According to rev-vdW-DF2, a sheet of CdPSe3 (space group R-3) (1 layer) has a mean nearest-neighbor separation of 2.340 angstrom, a distance between the outermost atomic planes of 3.584 angstrom and a cell parameter a of 6.555 angstrom.
At the DFT-PBEsol level, Nb2Cr2CN (110) (space group P4mm, no. 99) (8.6-Å-thick slab) (remark: doubtful) shows a mean nearest-neighbor separation of 2.016 angstrom, a distance between the top and bottom atomic planes of the slab of 6.846 angstrom and a minimum atomic pair distance r_min of 1.935 angstrom.
At the DFT-PBE level, the (110) surface of zinc-blende CdSe (space group F-43m) (13.2 Å film) shows a mean nearest-neighbor separation of 2.644 angstrom, a distance between the top and bottom atomic planes of the slab of 11.36 angstrom and a minimum atomic pair distance r_min of 2.619 angstrom.
According to DFT-PBE, zinc-blende aluminum phosphide (110) (space group F-43m, no. 216) (11.7-Å-thick slab) has a mean nearest-neighbor separation of 2.359 angstrom, a distance between the top and bottom atomic planes of the slab of 10.12 angstrom and a minimum atomic pair distance r_min of 2.335 angstrom.
According to DFT-r2SCAN, LiCoAs (001) (space group P4/nmm, no. 129) (18.2-Å-thick slab) has a mean nearest-neighbor separation of 2.438 angstrom, a distance between the top and bottom atomic planes of the slab of 16.05 angstrom and a minimum atomic pair distance r_min of 2.318 angstrom.
At the PBE+D3(BJ) level, a free-standing 2D crystal of niobium(V) oxide (Nb2O5) (space group P2_1/m, no. 11) (number of layers: 1) shows a mean nearest-neighbor separation of 1.838 angstrom, a distance between the outermost atomic planes of 7.645 angstrom, a cell parameter a of 3.808 angstrom and a lattice constant b of 6.683 angstrom.
According to r2SCAN+D3(BJ), a sheet of In2SeS (space group Pm) (2 layers) has a mean nearest-neighbor separation of 2.555 angstrom, a distance between the outermost atomic planes of 13.75 angstrom and an average interlayer spacing of 8.338 angstrom.
At the DFT-PBE level, LiGaAsI (11-20) (space group R3m, no. 160) (10.4-Å-thick slab) shows a mean nearest-neighbor separation of 2.563 angstrom, a distance between the top and bottom atomic planes of the slab of 9.059 angstrom and a minimum atomic pair distance r_min of 2.375 angstrom.